PET-OMat-S (machine-learned potential) gives fcc chromium dihydride (remark: not the ground state) a Voigt–Reuss–Hill shear modulus of 26.89 GPa, an E_Hill of 76.34 GPa, an elastic stiffness constant C11 of 200.2 GPa, an elastic stiffness constant C12 of 137.7 GPa, an elastic stiffness constant C13 of 135.0 GPa and an elastic stiffness constant C33 of 211.1 GPa. MACE-MPA-0 (machine-learned potential) predicts that C2SiZr (space group P3m1) has a Voigt–Reuss–Hill shear modulus of 28.34 GPa, an E_Hill of 79.84 GPa, an elastic stiffness constant C11 of 205.1 GPa, an elastic stiffness constant C12 of 112.5 GPa, an elastic stiffness constant C13 of 109.0 GPa and an elastic stiffness constant C33 of 240.8 GPa. PET-OMAD-S (machine-learned potential) gives Hf4Ta2CN5 (space group P-3m1) a Voigt–Reuss–Hill shear modulus of 146.7 GPa, an E_Hill of 370.6 GPa, an elastic stiffness constant C11 of 479.1 GPa, an elastic stiffness constant C12 of 161.0 GPa, an elastic stiffness constant C13 of 148.4 GPa and an elastic stiffness constant C33 of 475.8 GPa. PET-OMat-S (machine-learned potential) predicts that K2CrAgBr6 (space group Fm-3m) has a Voigt–Reuss–Hill shear modulus of 8.84 GPa, an E_Hill of 23.71 GPa, an elastic stiffness constant C11 of 39.79 GPa, an elastic stiffness constant C12 of 17.38 GPa, an elastic stiffness constant C44 of 7.54 GPa and a Poisson's ratio νH in the Hill approximation of 0.341. rVV10 predicts that palladium ditelluride (PdTe2) (space group Pa-3) has a Voigt–Reuss–Hill shear modulus of 22.49 GPa, an E_Hill of 60.97 GPa, an elastic stiffness constant C11 of 100.7 GPa, an elastic stiffness constant C12 of 55.33 GPa, an elastic stiffness constant C44 of 22.36 GPa and a Poisson's ratio νH in the Hill approximation of 0.356. GGA-PBEsol predicts that Cs2InScBr6 (space group Fm-3m) has a Voigt–Reuss–Hill shear modulus of 5.45 GPa, an E_Hill of 14.88 GPa, an elastic stiffness constant C11 of 41.82 GPa, an elastic stiffness constant C12 of 6.71 GPa and an elastic stiffness constant C44 of 1.79 GPa. MACE-MPA-0 (machine-learned potential) predicts that Fe6NiPt (space group P4/mmm) has a Voigt–Reuss–Hill shear modulus of 63.87 GPa, an E_Hill of 173.1 GPa, an elastic stiffness constant C11 of 319.3 GPa, an elastic stiffness constant C12 of 83.55 GPa, an elastic stiffness constant C13 of 191.0 GPa and an elastic stiffness constant C33 of 225.7 GPa. GGA-PBEsol predicts that Na2NbO6Ta (space group P4/mmm) has a Voigt–Reuss–Hill shear modulus of 112.5 GPa, an E_Hill of 284.4 GPa, an elastic stiffness constant C11 of 455.9 GPa, an elastic stiffness constant C12 of 73.54 GPa and an elastic stiffness constant C13 of 73.48 GPa. r²SCAN predicts that cuprous sulfide (Cu2S) (space group Pn-3m) has a Voigt–Reuss–Hill shear modulus of 1.69 GPa, an E_Hill of 5.03 GPa, an elastic stiffness constant C11 of 74.41 GPa, an elastic stiffness constant C12 of 71.24 GPa and an elastic stiffness constant C44 of 1.76 GPa. PET-OMat-S (machine-learned potential) predicts that RuNiCu2 (space group Cm) has a Voigt–Reuss–Hill shear modulus of 58.70 GPa, an E_Hill of 159.2 GPa, a Poisson's ratio νH in the Hill approximation of 0.356, a longitudinal sound speed in the polycrystalline material of 5.182 km s⁻¹, a speed of sound (shear waves, polycrystal) of 2.451 km s⁻¹ and a Debye temperature (elastic) of 356.8 K. PET-OMAD-S (machine-learned potential) predicts that Al2AsInN2 (space group I-4m2) has a Voigt–Reuss–Hill shear modulus of 45.17 GPa, an E_Hill of 120.1 GPa, an elastic stiffness constant C11 of 162.1 GPa, an elastic stiffness constant C12 of 82.04 GPa, an elastic stiffness constant C13 of 102.4 GPa and an elastic stiffness constant C33 of 162.7 GPa. MACE-MPA-0 (machine-learned potential) predicts that LiMgPtSn (space group F-43m) has a Voigt–Reuss–Hill shear modulus of 34.14 GPa, an E_Hill of 90.14 GPa, an elastic stiffness constant C11 of 103.0 GPa, an elastic stiffness constant C12 of 73.92 GPa, an elastic stiffness constant C44 of 59.79 GPa and a Poisson's ratio νH in the Hill approximation of 0.320. PET-OMAD-S (machine-learned potential) gives BiCdSbSn (space group R3m) a Voigt–Reuss–Hill shear modulus of 9.75 GPa, an E_Hill of 26.87 GPa, an elastic stiffness constant C11 of 64.15 GPa, an elastic stiffness constant C12 of 37.48 GPa, an elastic stiffness constant C13 of 21.48 GPa and an elastic stiffness constant C33 of 48.66 GPa. SevenNet-l3i5+D3(BJ) (machine-learned potential) gives AlN5Sc4 (space group R-3m) a Voigt–Reuss–Hill shear modulus of 127.4 GPa, an E_Hill of 318.5 GPa, an elastic stiffness constant C11 of 386.3 GPa, an elastic stiffness constant C12 of 141.9 GPa, an elastic stiffness constant C13 of 105.7 GPa and an elastic stiffness constant C33 of 431.9 GPa. Stillinger-Weber (force field) gives SeTeZn2 (space group P3m1) a Voigt–Reuss–Hill shear modulus of 32.72 GPa, an E_Hill of 86.13 GPa, an elastic stiffness constant C11 of 132.3 GPa, an elastic stiffness constant C12 of 63.27 GPa, an elastic stiffness constant C13 of 49.14 GPa and an elastic stiffness constant C33 of 118.8 GPa. MACE-MPA-0 (machine-learned potential) gives N2TaV (space group P-3m1) a Voigt–Reuss–Hill shear modulus of 116.5 GPa, an E_Hill of 306.1 GPa, an elastic stiffness constant C11 of 448.8 GPa, an elastic stiffness constant C12 of 198.7 GPa, an elastic stiffness constant C13 of 171.8 GPa and an elastic stiffness constant C33 of 476.2 GPa.